Crystal, Space group, System, Method, Remark, Result, measured
carbon diselenide, No. 60, -, evGW0@PBEsol, -, calculated band gap 4.72 eV, -
ordered Cd0.75Hg0.25Te, No. 160, -, HSE06, -, calculated band gap 0.93 eV, "Cd0.75Hg0.25Te (alloy, F-43m): optical gap = 1.15 eV (film, electrodeposited as x = 0.72, annealed at 300 C with Hg loss, optical absorption)"
RuAg2O2F4, No. 12, (010) plane strained biaxially by -3%, r2SCAN, -, longest distance from F to its first shell of neighbours 1.979 Å; strain normal to the (010) plane 3.227 %, -
RuGa2, No. 70, (001) plane strained biaxially by +1%, MS1, -, "energy relative to the unstrained cell 3.859 meV/atom; mean in-plane stress, positive in tension 2.800 GPa", -
B2S2O9, No. 5, "(001) biaxial strain, ε∥ = +1.5%, ε⊥ = 0", r2SCAN+rVV10, -, calculated smallest direct gap 7.953 eV, -
CoIn8, No. 189, (0001) plane strained biaxially by +0.75%, r2SCAN, -, volume 23.5 Å³ per atom, -
TiSb4, Ibam, -, rVV10, -, density of states within about 0.4 eV of the Fermi level 0.629 states/eV per atom; highest zone-centre vibration of the computed cell 269.6 cm⁻¹, -
InAlBP3, No. 44, -, r2SCAN, -, calculated smallest direct gap 0.805 eV, -
C2H12N12O4, C2/c, at 3 GPa, HSE06+D3, -, calculated smallest direct gap 3.269 eV, -
AgZnTe2, No. 122, +3% uniaxial strain parallel to [110], PET-OMat-S (machine-learned potential), -, volume 30.7 Å³ per atom, -
SrAgPb, No. 189, -, r2SCAN+SOC, -, formation energy -0.44 eV per atom, -
Mn3Fe2Pt, No. 156, -, HSE06, not the ground state, density of states within about 0.2 eV of the Fermi level 0.385 states/eV per atom; spin polarisation near the Fermi level -33.67 %; largest spin moment on one atom 4.249 μB, -
SrPbNb4O12, No. 10, -, HSE06, -, calculated band gap 3.83 eV, -
FeAg2CuO4, No. 10, -, r2SCAN, -, lattice constant a 5.389 Å; lattice constant b 2.877 Å; lattice constant c 6.431 Å; density 7.035 g/cm³; mean distance to the nearest neighbour 1.953 Å; β of the conventional cell 109.1 °, -
Ta6CP5, No. 38, -, HSE06, -, calculated band gap 0.00 eV, -
In2GaBP4, No. 1, -, HSE06, -, calculated band gap 1.26 eV, -
Co3Ni3Cu, Cm, on the lattice of Co3Pt3Cu, HISS, -, magnetic moment 1.35 μB per atom, -
tricalcium tungstate, No. 14, (100) plane strained biaxially by +0.5%, SevenNet-0 (machine-learned potential), -, "energy relative to the unstrained cell 0.422 meV/atom; mean in-plane stress, positive in tension 1.009 GPa", -
Ge3S2Te4, No. 156, at a pressure of 1 GPa, rev-vdW-DF2, -, volume 24.2 Å³ per atom, -
In4Sn4Bi3Sb, No. 215, at a pressure of 2 GPa, MS2, doubtful, density of states within about 0.4 eV of the Fermi level 0.335 states/eV per atom, -
In5B3As5Sb3, No. 160, -, LDA, doubtful: it includes the strain energy of another functional's geometry, formation energy 0.34 eV per atom, -
dilithium oxide, No. 62, at a pressure of 4 GPa, HSE06, -, lattice constant a 4.983 Å; lattice constant b 3.036 Å; lattice constant c 5.721 Å; density 2.293 g/cm³; mean distance to the nearest neighbour 1.915 Å; shortest distance from O to its first shell of neighbours 1.907 Å, "Li2O (CaF2 type, Fm-3m) at ambient pressure: density = 2.013 g/cm³"
Sc2AsTe, No. 194, -, WC, -, density of states within about 0.2 eV of the Fermi level 0.527 states/eV per atom, -
HfSbTe4, No. 5, -, r2SCAN+D3(BJ), -, formation energy -0.49 eV per atom, -